{"compound": "Bi3In5S12", "space_group": "C2/m", "system": "interstitial S", "method": "r2SCAN with HSE06 band edges", "remark": "further charges may be stable", "ZPL energy for electron capture by the +1 charge state [eV]": 1.16, "lattice reorganization energy λ (e⁻ capture, initial q = +1) [eV]": 0.25, "⟨ħω⟩ (e⁻ capture, initial q = +1) [meV]": 23, "lower limit of the Huang-Rhys parameter for electron capture at q = +1": 10.8, "configuration-coordinate crossing-point barrier for electron capture by the +1 charge state [eV]": 0.81, "emission peak energy for radiative electron capture in charge state +1 [eV]": 0.90}
{"compound": "triclinic Ba4 N4 Ti1", "space_group": "P-1", "system": "N vacancy defect (Vac_N), lattice site 2i, frac. coords [0.08, 0.64, 0.14]", "method": "r2SCAN with HSE06 band edges", "remark": "further charges may be stable", "double donor level (2+/+) above E_v [eV]": 0.70, "double donor level (2+/+) below E_c [eV]": 0.97, "donor level (+/0) below E_c [eV]": 0.02}
{"compound": "In2S3", "space_group": "R-3c", "system": "(10-11) surface, ending in S over In", "method": "DFT-r2SCAN", "occupied surface-state level above the bulk VBM [eV]": 0.34, "tensile surface stress τ averaged over in-plane directions [N/m]": 1.3}
{"compound": "monoclinic Bi1 Se2", "space_group": "C2/m", "system": "Se-site O (O_Se), Wyckoff position 4i (0.31, 0, 0.38), at the chemical potential limit that most favours the defect", "method": "r2SCAN+rVV10 with HSE06 band edges", "formation energy in the +2 charge state with the Fermi level at the valence band maximum [eV]": 1.43, "formation energy in the 0 charge state with the Fermi level at the valence band maximum [eV]": 0.68, "formation energy in the -2 charge state with the Fermi level at the valence band maximum [eV]": 2.61}
{"compound": "cubic Al1 W3", "space_group": "Pm-3n", "system": "(100) surface, W-terminated, with W2Al beneath and, on the other side, W2Al-terminated, with W beneath", "method": "DFT-r2SCAN", "mean specific surface energy [J m-2]": 3.27, "azimuthally averaged mean surface stress (tensile > 0) [N/m]": 2.8}
{"compound": "ZrTiN2", "space_group": "P4/mmm", "system": "dilute Au solute", "method": "DFT-r2SCAN", "remark": "it replaces Ti; with a chemical potential of -2.86 eV for the replaced atom", "E_sol relative to the pure solute element [eV]": 2.97}
{"compound": "trigonal Ag1 F6 Sc1 Zn1", "space_group": "P-31c", "system": "(10-10) surface, terminated by a half-occupied layer of Ag2F4, with ZnSc beneath", "method": "DFT-r2SCAN", "displacement of surface fluorine atoms away from the middle of the slab [Å]": -0.09, "displacement of surface silver atoms away from the middle of the slab [Å]": -0.10}
{"compound": "ZrTi2N4", "space_group": "Cmcm", "system": "neutral Zr vacancy, Zr-rich", "method": "DFT-r2SCAN", "ΔE_f [eV]": 7.08}
{"compound": "2H-MoSe2", "space_group": "P63/mmc", "system": "O on Se's site, in the growth that favours it most", "method": "r2SCAN+rVV10 with HSE06 band edges", "formation energy in the 0 charge state with the Fermi level at the valence band maximum [eV]": 0.61}
{"compound": "orthorhombic Ag2 Cd1 S2 Se2 Sn1", "space_group": "Fmm2", "system": "Se vacancy defect (Vac_Se)", "method": "DFT-HSE06", "remark": "further charges may be stable", "donor level (+/0) above E_v [eV]": 0.06, "donor level (+/0) below E_c [eV]": 0.84}
{"compound": "cubic As1 Ga4 Sb3", "space_group": "P-43m", "system": "(210) surface, Ga-terminated, with 2 Sb beneath, from the bulk band edges", "method": "r2SCAN+rVV10", "IP [eV]": 4.54}
{"compound": "Ca2CuO3", "space_group": "Immm", "system": "(110) surface, ending in O over Ca2CuO2, from the bulk band edges", "method": "DFT-HSE06", "IP [eV]": 5.89}
{"compound": "β-Ga2O3", "system": "native O interstitial adjacent to Ga-site Al (O_i–Al_Ga)", "method": "PBE0", "donor level (+/0) above E_v [eV]": 1.85, "transition level (0/2−) above E_v [eV]": 3.65}
{"compound": "ferroelectric BaAl2O4", "system": "(0001) surface, terminated by 3 Al, with AlO3 beneath, from the bulk band edges", "method": "DFT-r2SCAN", "E_vac − E_CBM [eV]": 1.80}
{"compound": "tetragonal Eu1 Ge3 Rh1", "space_group": "I4mm", "system": "(100) surface, Eu1 Ge3 Rh1-terminated, with Eu1 Ge3 Rh1 beneath", "method": "DFT-r2SCAN", "γ_surf [J m-2]": 0.97}
{"compound": "Cd4Se3S", "space_group": "Pmn21", "system": "S vacancy, in the growth that favours it most", "method": "r2SCAN+rVV10 with HSE06 band edges", "remark": "further charges may be stable", "formation energy in the +2 charge state with the Fermi level at the valence band maximum [eV]": -0.48, "formation energy in the +1 charge state with the Fermi level at the valence band maximum [eV]": 0.87, "formation energy in the 0 charge state with the Fermi level at the valence band maximum [eV]": 1.15}